| Crystal | Symmetry | System | Functional | Remark | Result |
|---|---|---|---|---|---|
| BaCaS2 | P63/mmc | - | N12 | without LO-TO splitting | highest phonon wavenumber at q = 0 (without LO–TO splitting) 308 cm⁻¹ |
| Sn₃Ge₈Pb | P3m1 | -0.75% biaxial strain in the (11-20) plane | r²SCAN | - | softest optical mode frequency at q = 0 (negative if unstable) 26.75 cm⁻¹ |
| Pb₂Si₃ | C2/m | - | PBEsol | - | B_0 53 GPa |
| YScC | P2/m | +0.8% uniaxial strain along [010] | PBEsol | without LO-TO splitting | highest phonon wavenumber at q = 0 (without LO–TO splitting) 535 cm⁻¹ |
| HfPdSi | Pnma | - | PBEsol | without LO-TO splitting | highest phonon wavenumber at q = 0 (without LO–TO splitting) 369 cm⁻¹ |
| MgZrFe₄ | F4̄3m | - | HSE06 | - | softest optical mode frequency at q = 0 (negative if unstable) 122.3 cm⁻¹ |
| wurtzite beryllium monoxide | - | +2% uniaxial strain along [11-20], other dimensions held | PBEsol | - | E_strained − E_unstrained 3.240 meV/atom; longitudinal stress in uniaxial tension (+) or compression (−) 8.258 GPa |
| La₄Sn₃Ge | Cm | - | r²SCAN | - | mean Sn–neighbor distance (9 nearest neighbors) 3.289 angstrom; mean Ge–neighbor distance (9 nearest neighbors) 3.266 angstrom |
| Hf₂GaBi₃ | P4̄m2 | -4.5% biaxial strain in the (001) plane | PET-MAD-S 1.6 (machine-learned potential) | without LO-TO splitting | highest phonon wavenumber at q = 0 (without LO–TO splitting) 210 cm⁻¹ |
| Ca2Zn3O5 | R3m | - | MACE-MPA-0 (machine-learned potential) | - | softest optical mode frequency at q = 0 (negative if unstable) 24.08 cm⁻¹ |
| BaNi₂P₄ | Immm | - | r²SCAN | - | formation enthalpy -0.76 eV/atom |
| TaNi₂Cu | Pmmm | on the lattice of TaPt2Cu | PBEsol | - | near-Fermi-level density of states (DOS, window half-width ≈ 0.2 eV) 0.849 states/eV per atom; ⟨v_F⟩ 3.254 10⁵ m/s |
| La2ZnNiO6 | R-3 | - | HSE06 | - | crystallographic density D_x 7.210 g/cm³; mean NN distance 1.993 angstrom; a 5.504 angstrom; unit-cell parameter c 13.11 angstrom; average distance from the Ni site to its 6 nearest neighbors 1.863 angstrom |
| Y₂CN₂O₂ | P3̄m1 | - | r²SCAN | - | average volume per atom 13.9 Å³ per atom |
| Rb₂LiBi | Cmcm | -1% biaxial strain in the (001) plane | r²SCAN+SOC | - | average volume per atom 41.1 Å³ per atom |
| SnSi₇ | R3m | -2% biaxial strain in the (0001) plane | PET-MAD-S 1.6 (machine-learned potential) | - | average volume per atom 21.1 Å³ per atom |